DFT results

B2 PdCu in Pm3̄m, under 10 GPa pressure; GGA-PBE (remark: doubtful); DOS within ~0.2 eV of EF 0.652 states/eV per atom